First-principles data

DD-PBE0 on HSE06 geometries predicts that Y on Hf's site next to a vacancy of O in HfO2 (space group Pca21) (charge 0, spin 1/2, on the O site with 3 Hf at a mean 2.10 Å, about C1 symmetry, nucleus: Y with 7 O at 2.21 to 3.01 Å, part of the defect, 3.79 Å from the atom with the most spin) (remark: hardly checked against measurements for such a metal; the electron may be partly the host's own; the isotropic part lacks core polarization) has an isotropic ⁸⁹Y hyperfine coupling a of -75.2 MHz and an axial ⁸⁹Y hyperfine coupling b (A∥ = a + 2b) of -6.42 MHz.
DD-PBE0 on HSE06 geometries gives H_{i}–N_{O} in bixbyite Y2O3 (charge -1, spin 1/2, about C1 symmetry, nucleus: Y with 5 O at 2.24 to 2.39 Å, 1 N at 2.43 Å and 1 H at 2.53 Å, with the most spin) (remark: hardly checked against measurements for such a metal; this charge is never the stable one; the orbital term is left out, and may be large; the isotropic part lacks core polarization) an isotropic ⁸⁹Y hyperfine coupling a of -30.3 MHz and an axial ⁸⁹Y hyperfine coupling b (A∥ = a + 2b) of -3.74 MHz.
r2SCAN on HSE06 geometries gives Y_{Al}–Si_{Al} in 2H-AlN (charge 0, spin 1/2, about C1 symmetry, nucleus: Y with 5 N at 2.15 to 2.92 Å, part of the defect, 2.96 Å from the atom with the most spin) (remark: the isotropic part lacks core polarization) an isotropic ⁸⁹Y hyperfine coupling a of -23.7 MHz and an axial ⁸⁹Y hyperfine coupling b (A∥ = a + 2b) of -10.3 MHz.
HSE06 gives Y on Ti's site next to Y on Ti's site in anatase TiO2 (space group I41/amd) (charge -1, spin 1/2, about C1 symmetry, nucleus: Y with 6 O at 2.10 to 2.28 Å, part of the defect, 4.64 Å from the atom with the most spin) (remark: the isotropic part lacks core polarization) an isotropic ⁸⁹Y hyperfine coupling a of 0.26 MHz and an axial ⁸⁹Y hyperfine coupling b (A∥ = a + 2b) of -0.02 MHz.
PBEsol on HSE06 geometries predicts that Y_{C} in C (space group Fd-3m, no. 227) (charge 0, spin 1/2, about Cs symmetry, nucleus: Y with 12 C at 1.94 to 2.65 Å, part of the defect, 1.94 Å from the atom with the most spin) (remark: hardly checked against measurements for such a metal; the orbital term is left out, and may be large; the isotropic part lacks core polarization) has an isotropic ⁸⁹Y hyperfine coupling a of 6.08 MHz and an axial ⁸⁹Y hyperfine coupling b (A∥ = a + 2b) of -18.7 MHz.